We ran DFT (PBE) on Pb5STe4 in I4/mmm (+3% uniaxial strain along [100]) and found that its calculated Eg^dir is 0.491 eV.

When KBiZr2O6 in Pmm2 (+3.6% uniaxial strain along [010], other dimensions held) is calculated with DFT (PBE), the average nearest-neighbor distance ⟨dNN⟩ is 2.176 Å, the distance from zirconium to the closest atom in its first coordination shell is 1.985 Å and the maximum first-shell Zr–neighbour separation r_max is 2.315 Å.

We ran DFT (PBE) on titanium tantalum niobium nitride (TiTa2Nb2N5) in C2/m (+1% (001) biaxial strain) and found that its unit-cell parameter a is 9.972 Å, its unit cell dimension b is 4.396 Å, its lattice parameter c is 6.965 Å, its theoretical density is 10.28 g/cm³, its average nearest-neighbor distance ⟨dNN⟩ is 2.158 Å and its distance from nitrogen to the closest atom in its first coordination shell is 2.107 Å.

When cubic silver tantalate is calculated with HSE06@PBE, the calculated band gap is 3.4 eV.